Computed values

Q: What does DFT-LDA give for a neutral C interstitial in PdCu5Zn6 in Cmmm (36-atom cell, from the pure elements) (remark: doubtful: it includes the strain energy of another functional's geometry)?
A: The formation energy is 2.5 eV.

Task: estimate the GGA-PBEsol result for S_Ni[0] in gersdorffite-P213 (nickel arsenic sulfide) (24-atom cell, from the pure elements).
Answer: formation energy 2.3 eV

Task: estimate the PET-OMat-S (machine-learned potential) result for H_i[0] in rubidium sodium aluminum hydride (Rb2NaAlH6) in Fm-3m (40-atom cell, from the pure elements).
Answer: formation energy 1.6 eV

Task: estimate the r2SCAN+SOC result for V_Zr[0] in ZrZnGa2 intermetallic in P4/mmm (32-atom cell, from the pure elements) (remark: doubtful).
Answer: formation energy 2.6 eV

Task: estimate the GGA-PBEsol result for La_i[0] in magnesium lanthanum antimonide (MgLaSb2) in P4/nmm (64-atom cell, from the pure elements) (remark: doubtful).
Answer: formation energy 2.0 eV

Task: estimate the GGA-PBEsol result for H_i[0] in La2PTe in R-3m (28-atom cell, from the pure elements).
Answer: formation energy -0.2 eV

Q: What does PET-OMAD-S (machine-learned potential) give for Bi_Pd[0] (site 7 of 7) in Pd14CuBi intermetallic in Amm2 (32-atom cell, from the pure elements)?
A: The formation energy is -0.6 eV.

Task: estimate the SOGGA result for a neutral Sr-on-Si antisite in SrSiO3 in Pm-3m (40-atom cell, from the pure elements) (remark: doubtful: it includes the strain energy of another functional's geometry).
Answer: formation energy 8.4 eV

Task: estimate the r2SCAN+rVV10 result for V_Be[0] (site 1 of 2) in magnesium beryllium cadmium sulfide (Mg2BeCdS4) in R3m (64-atom cell, from the pure elements) (remark: doubtful: it includes the strain energy of another functional's geometry).
Answer: formation energy 4.1 eV

Q: What does HSE give for a neutral W-on-Ta antisite in Ta2W3C5 in P-6m2 (40-atom cell, from the pure elements) (remark: doubtful: it includes the strain energy of another functional's geometry)?
A: The formation energy is 0.1 eV.

Task: estimate the GAM result for V_Mg[0] in MgZrCu4 intermetallic in F-43m (24-atom cell, from the pure elements).
Answer: formation energy 3.0 eV

Q: What does vdW-DF3-opt2 give for Sc_Pd[0] (4-fold site) in scandium hafnium palladium germanide (Sc2HfPd3Ge3) in Amm2 (36-atom cell, from the pure elements) (remark: doubtful: it includes the strain energy of another functional's geometry)?
A: The formation energy is 0.6 eV.

Task: estimate the SCAN result for P_i[0] in yttrium palladium phosphide (Y2Pd6P3) in P31m (33-atom cell, from the pure elements) (remark: doubtful: it includes the strain energy of another functional's geometry).
Answer: formation energy -0.2 eV

Task: estimate the HSE result for V_Mg[0] (site 1 of 2) in Mg3Ga intermetallic in Pmmn (32-atom cell, Ga-rich) (remark: doubtful: it includes the strain energy of another functional's geometry).
Answer: formation energy -0.2 eV

Q: What does HSE give for a neutral Nb-on-Ti antisite (site 2 of 2) in Ti4TaNb3C8 in C2/m (48-atom cell, from the pure elements) (remark: doubtful: it includes the strain energy of another functional's geometry)?
A: The formation energy is 0.7 eV.

Q: What does TM give for a neutral In vacancy (site 2 of 5) in In5Ga2P3As4 in Cm (42-atom cell, from the pure elements) (remark: doubtful: it includes the strain energy of another functional's geometry)?
A: The formation energy is 3.1 eV.